Simulation summary

Compound & Space group & Theory & Remark & Energy of formation [eV/atom] \\
\hline
Y₂Co₆Al₃B & P-6m2 & HSE06 & doubtful & -0.35 \\
CuRu4Ni3 & P2/m & r2SCAN & - & 0.21 \\